Calculated properties

According to r2SCAN+rVV10, NiTe (No. 166) has an average Ni Bader charge of 0.03 e and an average Te Bader charge of -0.03 e.

According to r2SCAN, RhIn₂K₃O₆ (No. 12) has an average K Bader charge of 0.82 e, an average In Bader charge of 1.85 e, an average Rh Bader charge of 1.29 e and an average O Bader charge of -1.24 e.

According to r2SCAN, Li2ZnH4 (Pnma) has an average Li Bader charge of 0.89 e, an average Zn Bader charge of 0.67 e and an average H Bader charge of -0.61 e.

According to r2SCAN, Pd13Zn2 (P-1) has an average Pd Bader charge of -0.09 e and an average Zn Bader charge of 0.57 e.

At the r2SCAN+U level, FeCeO₃ (No. 62) shows an average Ce Bader charge of 2.14 e, an average Fe Bader charge of 1.89 e and an average O Bader charge of -1.34 e.

At the r2SCAN+U level, Cu₂RbCs₂F₇ (No. 139) shows an average Cs Bader charge of 0.91 e, an average Rb Bader charge of 0.90 e, an average Cu Bader charge of 1.44 e and an average F Bader charge of -0.80 e.

At the r2SCAN level, Ag₃Ca (No. 194) shows an average Ca Bader charge of 1.40 e and an average Ag Bader charge of -0.47 e.

According to r2SCAN, Ru₄CaP₃ (No. 123) has an average Ca Bader charge of 1.40 e, an average Ru Bader charge of -0.08 e and an average P Bader charge of -0.36 e.